DFT results

crystal, symmetry, case, theory, remark, result
Sc11Nb3O24 (scandium niobium oxide), P1, "magnesium on the scandium site, Wyck. 1a, frac. coords. 0.3 0.64 0.83, most defect-favoring growth limit", r2SCAN with HSE06 band edges, -, formation energy E_f of the defect with charge +1 for a Fermi level at the top of the valence band 0.85 eV; formation energy E_f of the defect with charge -1 for a Fermi level at the top of the valence band 2.44 eV
chalcopyrite ZnSiAs2, I-42d, "C on As's site, in the growth that favours it most", r2SCAN with HSE06 band edges, -, formation energy E_f of the defect with charge 0 for a Fermi level at the top of the valence band 2.46 eV; formation energy E_f of the defect with charge -1 for a Fermi level at the top of the valence band 2.49 eV
MgCdTe2, Pmn21, "Cd on Mg's site, in the growth that favours it most", r2SCAN+rVV10 with HSE06 band edges, -, formation energy E_f of the defect with charge +2 for a Fermi level at the top of the valence band 0.89 eV; formation energy E_f of the defect with charge 0 for a Fermi level at the top of the valence band 0.01 eV
In2Ag2Se3S, C2, "vacant sulfur site, in the growth limit that most favours this defect", r2SCAN+rVV10 with HSE06 band edges, -, formation energy E_f of the defect with charge +2 for a Fermi level at the top of the valence band 1.10 eV; formation energy E_f of the defect with charge 0 for a Fermi level at the top of the valence band 1.49 eV; formation energy E_f of the defect with charge -1 for a Fermi level at the top of the valence band 2.71 eV; formation energy E_f of the defect with charge -2 for a Fermi level at the top of the valence band 4.26 eV
ordered Hg0.25Cd0.75Cl2, R-3m, "lanthanum on the mercury site, Δμ from equilibrium with the host's decomposition products", r2SCAN+rVV10 with HSE06 band edges, -, formation energy E_f of the defect with charge +1 for a Fermi level at the top of the valence band -1.01 eV; formation energy E_f of the defect with charge -1 for a Fermi level at the top of the valence band 5.52 eV
C28H22N2O18Sm2, P-1, "vacant hydrogen site, 2i site, fractional coordinates 0.43, 0.39, 0.93, in equilibrium with the competing phases the host would decompose into", r2SCAN+rVV10 with HSE06 band edges, -, formation energy E_f of the defect with charge +1 for a Fermi level at the top of the valence band 2.45 eV; formation energy E_f of the defect with charge 0 for a Fermi level at the top of the valence band 2.22 eV; formation energy E_f of the defect with charge -1 for a Fermi level at the top of the valence band 5.21 eV
carborundum, P6_3mc, "arsenic on the silicon site, Wyckoff position 2b at (1/3, 2/3, 0.31), growth conditions that minimize the defect formation energy", r2SCAN with HSE06 band edges, further charges may be stable, formation energy E_f of the defect with charge +1 for a Fermi level at the top of the valence band 0.11 eV; formation energy E_f of the defect with charge 0 for a Fermi level at the top of the valence band 2.91 eV
Hg2AgBS4, Pmn2_1, "beryllium on the boron site, in the growth limit that most favours this defect", r2SCAN with HSE06 band edges, -, formation energy E_f of the defect with charge +3 for a Fermi level at the top of the valence band 1.38 eV; formation energy E_f of the defect with charge +2 for a Fermi level at the top of the valence band 0.91 eV; formation energy E_f of the defect with charge +1 for a Fermi level at the top of the valence band 0.60 eV; formation energy E_f of the defect with charge -1 for a Fermi level at the top of the valence band 1.39 eV